DFT results

| Formula | Space group | System | expt. | Functional | Remark | Result |
|---|---|---|---|---|---|---|
| fcc Al(001) slab | - | d_slab = 8.0 Å | - | GGA-PBEsol | - | DOS near E_F (about ±0.2 eV) 0.430 states/eV per atom |
| InVO₄-V | - | substitutional P on the O site (2-fold site), P doping level: 6.25% | - | PBEsol+U | doubtful | calculated largest gap near E_F 0.976 eV |
| HfS₂Cl₂ | C2/m | - | - | r2SCAN+D3(BJ) | - | median ħω of optical transitions 7.152 eV |
| AuSnBi | P3m1 | substitutional Sb on the Sn site, 1 of 9 replaced | - | HSE06 hybrid DFT | doubtful: it includes the strain energy of another functional's geometry | ΔE_sub -0.01 eV |
| MgHfZn | - | (100)-oriented film, t ≈ 8 Å, outermost Mg atoms replaced with Ca | - | GGA-PBEsol | - | work function φ 3.27 eV |
| MgZnFe₂Pd₁₂ | I4/mmm | - | - | GGA-PBEsol | - | cell volume per atom 14.2 Å3/atom |
| Cd2SnS2Se | P3m1 | (11-20) surface, 5.9 Å film | - | r2SCAN meta-GGA | - | E_surf 0.59 J m⁻² |
| V₂Mo₂Ge₃Si₅ | Amm2 | substitutional Ti on the vanadium site (next to 3 Ge and 7 Si), 1 of 6 replaced | - | HSE06 hybrid DFT | - | ΔE_sub -0.01 eV |
| Ca₃InO | P6₃/mmc | - | - | GGA-PBEsol | without LO-TO splitting | ω_max(Γ) 466 cm⁻¹ |
| wurtzite-derived Mg₂PN₃ | - | substitutional Re on the Mg site, 1 of 16 replaced | - | r2SCAN+D3(BJ)-ATM | - | total spin moment per cell 3 Bohr magnetons |
| AcLaS₄(010) slab | Cm | d_slab = 10.3 Å | - | HSE06 hybrid DFT | - | CBM depth below vacuum 2.40 eV |
| NaLi₂CrO₄(100) slab | I4̄2m | d_slab = 5.0 Å | - | HISS | - | maximum local spin moment 0.866 Bohr magnetons |
| Co | P6/mmm | - | Co (P63/mmc): saturation moment per atom 1.72 μB (from saturation magnetisation) | DFT-LDA | - | net magnetic moment μ 1.57 μB per atom |
| CoNi2 | - | (001) film, about 10 Å thick, with Ru for the outermost Ni | - | HSE03 | - | net magnetic moment μ 1.38 μB per atom |
| IrCo₇Ni₂ | C2/m | - | - | DFT-LDA | - | calculated bandgap 0.00 eV |
| ScAgP₂Se₆ | - | two-dimensional crystal | - | DFT-LDA | - | ionisation energy 5.91 eV |
| Ag₆InAl(112̄0) slab | R3̄ | d_slab = 3.8 Å | - | HSEsol | doubtful: it includes the strain energy of another functional's geometry | E_surf 1.04 J m⁻² |
| Hf3ZrC4 | P4/mmm | - | - | r2SCAN meta-GGA | - | ΔE_f -1.12 eV atom⁻¹ |
| perovskite CaSnO₃ | - | substitutional Bi on the Sn site, 1 of 8 replaced | - | r2SCAN+rVV10 | - | total spin moment per cell 1 Bohr magnetons; maximum local spin moment 0.160 Bohr magnetons |
| RuRhPtAl₃(010) slab | Amm2 | d_slab = 6.2 Å | - | HSEsol | doubtful | work function φ 4.87 eV |
| rocksalt ScSe(110) slab | Fm3̄m | d_slab = 3.8 Å | - | DFT-LDA | - | work function φ 3.42 eV |
| Ba2Ag6As5 | I4/mmm | (101) surface, 4.5 Å film | - | BEEF-vdW | - | DOS near E_F (about ±0.2 eV) 0.275 states/eV per atom |
| ReOCl₄ | I4 | neutral Cl monovacancy, supercell of 30 atoms | - | r2SCAN+rVV10 | - | total spin moment per cell 6 Bohr magnetons |
| Co4CuAl5 | P4/mmm | - | - | r2SCAN+rVV10 | - | DOS near E_F (about ±0.2 eV) 0.365 states/eV per atom |